Computed values

| crystal | space group | case | method | remark | result |
|---|---|---|---|---|---|
| trigonal PtIr2(0001) | #164 | thickness t = 6.7 Å | rev-vdW-DF2 | - | density of states within about 0.2 eV of the Fermi energy 1.714 states/eV per atom |
| hexagonal AuAgBa2As2 | #187 | - | r²SCAN+SOC | - | density of states within about 0.2 eV of the Fermi energy 0.020 states/eV per atom |
| tetragonal Ir2HfY(110) | #123 | thickness t = 9.1 Å | vdW-DF2 | - | density of states within about 0.2 eV of the Fermi energy 0.622 states/eV per atom |
| Ni4Ir | - | (100) slab, approx. thickness: 8 Å, orientation: {310} (parent cubic basis), substitution: Pt for outermost Ni | hybrid DFT (HSE06) | - | density of states within about 0.2 eV of the Fermi energy 0.295 states/eV per atom; spin polarization P close to the Fermi level -19.18 %; largest local spin magnetic moment μ_spin 1.241 μB |
| SrRuIrSi2 | I-4m2 | (100) surface, 12.5 Å film | hybrid DFT (HSE06) | - | density of states within about 0.2 eV of the Fermi energy 0.360 states/eV per atom |
| Au4Si | I-42m | (110) surface, 15.9 Å film | MS0 | - | density of states within about 0.2 eV of the Fermi energy 0.164 states/eV per atom |
| orthorhombic Ni5Ru(001) | #59 | thickness t = 10.0 Å | r²SCAN+rVV10 | - | density of states within about 0.2 eV of the Fermi energy 0.826 states/eV per atom; spin polarization P close to the Fermi level -64.23 %; largest local spin magnetic moment μ_spin 2.103 μB |
| CuAgSr | - | (11-20) slab, approximately 11 Å thick | v2-sregTM | doubtful | density of states within about 0.2 eV of the Fermi energy 0.420 states/eV per atom |
| LaPtGe3 | I4mm | (100) surface, 9.0 Å film | HISS | doubtful | density of states within about 0.2 eV of the Fermi energy 0.203 states/eV per atom |
| tetragonal PtRh4Ti5(101) | #123 | thickness t = 11.4 Å | OFR2 | - | density of states within about 0.2 eV of the Fermi energy 0.996 states/eV per atom |
| Sc3As2S | - | (010) slab, ~8 Å thick, outermost Sc replaced by Ga | DFT (PBEsol) | - | density of states within about 0.2 eV of the Fermi energy 0.291 states/eV per atom |
| monoclinic Pd5Se(010) | #12 | thickness t = 4.3 Å | DFT (PBEsol) | - | density of states within about 0.2 eV of the Fermi energy 0.895 states/eV per atom |
| tetragonal Al2CuNi2Pt | #99 | - | WC | - | density of states within about 0.2 eV of the Fermi energy 0.476 states/eV per atom |
| Y5PtTe4 | I4/mmm | (110) surface, 11.9 Å film | DFT (r2SCAN) | - | density of states within about 0.2 eV of the Fermi energy 0.565 states/eV per atom |
| trigonal LaSr2Te3(11-20) | #164 | thickness t = 9.2 Å | DFT (r2SCAN) | - | density of states within about 0.2 eV of the Fermi energy 0.373 states/eV per atom |
| hexagonal AuCa6Sb2(10-10) | #189 | thickness t = 21.3 Å | hybrid DFT (HSE06) | doubtful: the k-mesh, or the interpolation on it, may be too coarse | density of states within about 0.2 eV of the Fermi energy 0.194 states/eV per atom |
| tetragonal Cu3Au4(100) | #139 | thickness t = 7.3 Å | r²SCAN+SOC | - | density of states within about 0.2 eV of the Fermi energy 0.301 states/eV per atom |
| monoclinic MoTa5(100) | #12 | thickness t = 4.9 Å | HSE12 | - | density of states within about 0.2 eV of the Fermi energy 0.327 states/eV per atom |
| monoclinic W4B3(110) | #12 | thickness t = 11.8 Å | DFT (PBEsol) | - | density of states within about 0.2 eV of the Fermi energy 0.483 states/eV per atom |
| orthorhombic Sc5AsSe4(100) | #71 | thickness t = 7.6 Å | DFT (PBEsol) | - | density of states within about 0.2 eV of the Fermi energy 0.640 states/eV per atom |
| monoclinic Al4Cu2Ti3(001) | #12 | thickness t = 13.5 Å | DFT-LDA | - | density of states within about 0.2 eV of the Fermi energy 0.597 states/eV per atom |
| InNiGe | F-43m | - | hybrid DFT (HSE06) | - | density of states within about 0.2 eV of the Fermi energy 0.294 states/eV per atom; average Fermi velocity 10.66 10⁵ m/s |
| tetragonal PdBaP | #109 | - | rev-vdW-DF2 | - | density of states within about 0.2 eV of the Fermi energy 0.588 states/eV per atom |
| Sn2Ca | - | (10-10) slab, ~12 Å thick, outermost Sn replaced by Ga | DFT (PBEsol) | doubtful | density of states within about 0.2 eV of the Fermi energy 0.384 states/eV per atom |